Calculated properties

## InGaZnO4 in the amorphous state, Zn atom (bonded to 4 O; to 5 O without the defect; 2.57 Å from the defect) at an O vacancy (charge +2; the missing O was bonded to 2 In and 2 Zn; nearest metals Zn at 2.1 Å, In at 2.3 Å, In at 2.4 Å, Zn at 2.6 Å and Ga at 3.2 Å)
DFT (r2SCAN) results
remark: such values missed their lab check; a learned potential made the glass
nuclear quadrupole coupling constant C_Q of ⁶⁷Zn: 23.4 MHz
quadrupolar asymmetry parameter ηQ: 0.03